Computed values

Compound	Case	Method	Remark	Result
isolated slab with 8 metal-atom layers built from bulk ferroelectric Pca21 HfO2 in the (011) orientation	polarization along c, H2O adsorbed on both sides, 3 per side per 37 Å² surface cell	r2SCAN on r2SCAN+rVV10 geometries	the same calculation in r2SCAN+rVV10 missed its lab check; includes the effect of the field from its faces' net charge; rough, as the bare film leaves this phase	mean H2O uptake energy per molecule, relative to the adsorbate-free film (negative if downhill) -1.153 eV
a free-standing (112) film of 8 cation layers cut from tetragonal (P42/nmc) Hf0.5Zr0.5O2	indexed on a 3.6 × 3.6 × 5.2 Å cell, Hf and Zr in alternate planes, with 3 NH3 taken up on each face per 37 Å² cell	LDA on r2SCAN+rVV10 geometries	not checked against measurements; it may have no barrier to the lower form; rough, as the bare film leaves this phase; only metastable	mean NH3 uptake energy per molecule, relative to the adsorbate-free film (negative if downhill) -1.115 eV
isolated slab with 6 metal-atom layers built from bulk ferroelectric Pca21 ZrO2 in the (001) orientation	polar axis c, with 2 × (O added as a peroxide) on each face per 27 Å² cell, faces named by its polarization as cut	HSE06 on r2SCAN+rVV10 geometries	not checked against measurements; the film left that phase as it relaxed, and what it became depends on the search; rough, as the bare film leaves this phase	oxygen adsorption energy E_ads per adatom in the peroxo configuration, with respect to the clean film and O2 (exothermic if negative) 0.266 eV
a free-standing (100) film of 6 cation layers cut from rutile (P42/mnm) TiO2	2×2 cell, with 1 NH3 taken up on each face per 54 Å² cell	r2SCAN+rVV10	-	mean NH3 uptake energy per molecule, relative to the adsorbate-free film (negative if downhill) -1.452 eV
(0001) slab in vacuum with 4 cation layers cleaved from bulk wurtzite ZnO (space group P6_3mc)	(2×2) surface cell of 36 Å², F⁻ added to the positive face and H⁺ to the negative face, 2 of each	one-shot HSE06 on r2SCAN+rVV10 orbitals and geometries	not checked against measurements; rough, as the bare film leaves this phase	E(products) − E(reactants) per pair of charges put on the faces when the bare slab takes up HF -2.019 eV